First-principles data

the reaction SiClI3* → SiClI2* + I* on Si-terminated C54-TiSi2(111)
functional: r2SCAN+rVV10//rev-vdW-DF2
remark: not checked against measurements
reaction energy at infinite separation of the adsorbed species: -1.17 eV